Calculated properties

compound; space group; case; method; threshold energy for strong absorption (10 per micrometer) [eV]; reflectance (589 nm) [%]; real refractive index (589 nm); imaginary refractive index (589 nm); real refractive index (193 nm); imaginary refractive index (193 nm); experiment
Ti3Pt3GeSi2; Imm2; -; TPSS; 1.852; 63.70; 7.345; 3.361; 1.555; 2.642; -
Cd3ZnS4; R-3m, #166; at a pressure of 8 GPa; GW (G0W0@r²SCAN); 3.726; 23.59; 2.889; 0.007; 1.898; 2.520; -
Cu2CoI4; Fmm2, #42; (001) biaxial strain, ε = +1.5%; DFT-PBEsol; 0.807; 13.77; 1.997; 0.530; 2.498; 1.389; -
CsCl-type SrTe; -; at a pressure of 1 GPa; TPSS; 1.884; 29.97; 3.278; 0.651; 1.499; 2.350; SrTe (Fm-3m) at ambient pressure: refractive index = 2.408 (at 589 nm)
SiH4; C2/c, #15; -; HSE06+D3; 8.209; 4.229; 1.518; 0.000; 1.764; 0.000; -
orthorhombic CaZrO3; Pnma, #62; -1.6% strain applied along the [010] axis; DFT-r2SCAN; 4.949; 12.79; 2.114; 0.000; 2.554; 1.247; unstrained CaZrO3 (orthorhombic perovskite, Pnma): refractive index = 2.05 (at 589 nm, least principal value)
Ca3CdO4; Pmmm, #47; -; evGW0@r²SCAN; 5.348; 9.568; 1.896; 0.000; 2.220; 0.427; -
BaAgAsO4; P-42c, #112; constrained to the BaAgPO4 lattice; DFT-HSE06; 6.206; 6.763; 1.703; 0.000; 1.986; 0.186; -